DFT results

* Ca3SnSe4 (space group P4/mmm, tetragonal): r²SCAN+rVV10 ab-plane hole mass 0.069 m_0
* Ba2FeScO5 (space group Cmc21, orthorhombic): r²SCAN+U calculated direct band gap deformation potential ∂Eg,dir/∂ln V 0.71 eV, fractional change in magnetic moment per fractional change in volume 0.05, K 85.3 GPa
* Y2Ni2Si2C (space group C2/m, monoclinic): r²SCAN mean Bader atomic volume of yttrium 14.6 Å^3, mean Bader atomic volume of nickel 13.9 Å^3, mean Bader atomic volume of silicon 19.0 Å^3, mean Bader atomic volume of carbon 13.2 Å^3
* Rb2PbCd2Se4 (space group C2/m): r²SCAN+SOC spin splitting of the valence band 0.00 meV, α (VB spin splitting) 0.00 eV Å, spin splitting ΔCB 0.00 meV, conduction-band spin-splitting coefficient α 0.00 eV Å